[r2SCAN+DMFT at 600 K] bismuth ruthenium oxide Bi2RuO6 [P42/mnm, tetragonal]: resistivity's change with a tenth of the assumed scattering rate = 38 %, paramagnet's electronic thermal conductivity at 600 K by DMFT = 6.1 W/(m K), paramagnet's power factor at 600 K by DMFT = 0.2 μW/(cm K²)
[Boltzmann equation in PET-MAD, on a structure that the potential relaxed and DFT didn't] Y4Al2O9 [P21/c], temperature: 300: share of the lattice thermal conductivity that is tunnelling between modes at 300 K by the Boltzmann equation in a learned potential = 20.08 %, share of the heat-carrying phonons' scattering that is by four-phonon collisions at 300 K by the Boltzmann equation in a learned potential = 4.5 %, free path beyond which half of the heat is carried at 300 K by the Boltzmann equation in a learned potential = 48.8 nm, lattice thermal conductivity along a at 300 K by the Boltzmann equation in a learned potential = 4.08 W/(m K), lattice thermal conductivity along b at 300 K by the Boltzmann equation in a learned potential = 2.78 W/(m K), lattice thermal conductivity along c at 300 K by the Boltzmann equation in a learned potential = 3.29 W/(m K)
[hybrid DFT (HSE06)] CaGeTe2 [R-3m, rhombohedral]: theoretical least direct gap = 2.09 eV, theoretical band gap with spin-orbit coupling = 1.89 eV, density = 5.13 g/cm³, energy above competing phases = 97 meV/atom
[AMSET without the carriers' screening of phonons (r2SCAN's bands fitted to HSE06's, with spin-orbit coupling)] SrCu2GeS4 [I-42m, tetragonal]: share of polar phonons in the pure crystal's scattering of electrons at 600 K = 98 %, ratio of the best axis's peak power factor with electrons at 600 K by AMSET to the worst axis's at that doping = 1.0, peak power factor with electrons at 600 K by AMSET along the best axis = 5.3 μW/(cm K²), conductivity with 10¹⁹ electrons per cm³ at 600 K by AMSET = 37 S/cm, mobility with 10¹⁹ electrons per cm³ at 600 K by AMSET = 23 cm²/(V s)
[DFT (r2SCAN)] Mo3Pd [Pm-3n]: shear modulus = 83 GPa, Young's modulus = 226 GPa
[DFT (r2SCAN)] Ti6ON2 [P42/mnm, tetragonal]: volume = 12 Å³/atom
[r2SCAN+rVV10] CsCl-type CaTl [Pm-3m], (110) surface: surface energy = 0.8 J/m2
[rev-vdW-DF2] actinium gallium telluride Ac2Ga2Te [R-3m, rhombohedral]: density = 7.86 g/cm³, energy above competing phases = -46 meV/atom, states at Fermi level = 0.29 per eV per atom
[DFT (r2SCAN)] LuMgAg [P-62m]: volume = 22 Å³/atom
[DFT (r2SCAN)] intermetallic Mn8Ir [I4/mmm, tetragonal], (301) surface: surface energy = 1.6 J/m2
[r2SCAN+rVV10 with the gap of HSE06, with independent particles] aluminum vanadium oxide AlV3O9 [C2/c, monoclinic], gap: HSE06: thickness for an optical density of 3 at 193 nm = 92 nm, film's refractive index n at 193 nm = 1.81, film's extinction coefficient k at 193 nm = 1.16
[DFT (r2SCAN)] chalcopyrite CdSnP2, temperature: 300: lattice thermal conductivity along c at 300 K by the Boltzmann equation in r2SCAN = 17.56 W/(m K); vs observed: thermal conductivity = 14 W/(m K) (chalcopyrite, 300 K)
[DFT (r2SCAN)] intermetallic Sc2MgGa2 [P4/mbm, tetragonal]: phonon-limited resistivity at 300 K = 41 μΩ cm
[MPB, on r2SCAN+rVV10 with the gap of G0W0@r2SCAN] NaSi2N3 [Cmc21], gap: G0W0: shortest wavelength at which a waveguide's dispersion is anomalous = 536 nm
[DFT (r2SCAN)] manganese nickel arsenide MnNiAs [Pnma, orthorhombic]: formation energy = -0.4 eV/atom
[AMSET without the carriers' screening of phonons (r2SCAN's bands fitted to HSE06's, without spin-orbit coupling)] BiGeTe3 [P-31m, trigonal], temperature: 600, bands: hse06, carriers: electrons, doping: 19: mobility of electrons at 600 K by AMSET = 111 cm²/(V s), mobility of electrons at 600 K by AMSET along the second-best axis = 108 cm²/(V s), share of polar phonons in the pure crystal's scattering of electrons at 600 K = 96 %, rate at which polar phonons scatter electrons in the pure crystal at 600 K = 73.6 per ps, mobility with 10¹⁹ electrons per cm³ at 600 K by AMSET = 99 cm²/(V s), conductivity with 10¹⁹ electrons per cm³ at 600 K by AMSET = 159 S/cm
[DFT (r2SCAN)] half-Heusler LuPdSb: lattice thermal conductivity along a at 300 K by the Boltzmann equation in r2SCAN = 7.79 W/(m K), lattice thermal conductivity along b at 300 K by the Boltzmann equation in r2SCAN = 7.79 W/(m K), lattice thermal conductivity along c at 300 K by the Boltzmann equation in r2SCAN = 7.79 W/(m K), free path beyond which half of the heat is carried at 300 K by the Boltzmann equation in r2SCAN = 39.2 nm, mean lattice thermal conductivity with one isotope of each element at 300 K by the Boltzmann equation in r2SCAN = 7.90 W/(m K), share of the heat-carrying phonons' scattering that is by four-phonon collisions at 300 K by the Boltzmann equation in r2SCAN = 5.6 %
[DFT (r2SCAN)] magnesium palladium silver silicide Mg5Pd6Ag4Si16 [F-43m, cubic], (511) surface: surface energy = 1.0 J/m2
[DFT (r2SCAN)] iron aluminum oxide Fe2Al4O9 [P-3c1, trigonal], temperature: 300: share of the heat-carrying phonons' scattering that is by four-phonon collisions at 300 K by the Boltzmann equation in r2SCAN = 3.7 %, free path beyond which half of the heat is carried at 300 K by the Boltzmann equation in r2SCAN = 70.3 nm
[HSE06 with spin-orbit coupling] Si2TeS [P21/m]: theoretical band gap = 0.4 eV
[DFT (r2SCAN)] strontium iridium zinc germanide Sr2IrZnGe6 [P4mm, tetragonal]: formation energy = -0.4 eV/atom
[DFT (r2SCAN)] intermetallic Co5Al6 [Immm, orthorhombic]: formation energy = -0.5 eV/atom
[strained cells' stresses (r2SCAN)] indium aluminum phosphide In2AlP3 [I-4m2, tetragonal]: longitudinal modulus, as AMSET was given it = 127 GPa
[r2SCAN+rVV10] magnesium aluminum sulfide Mg3Al2S6 [R3, rhombohedral], (01-12) surface: surface energy = 0.7 J/m2